ZrSn$_4$S$_8$Se$_2$ [P3m1, #156], biaxial ε$_∥$ = +1.5%, (0001) plane
functional: PET-OMat-S+D3(BJ) (machine-learned potential)
energy relative to the unstrained structure: 4.611 meV/atom
average of the two in-plane principal stresses (tension taken as positive): 2.022 GPa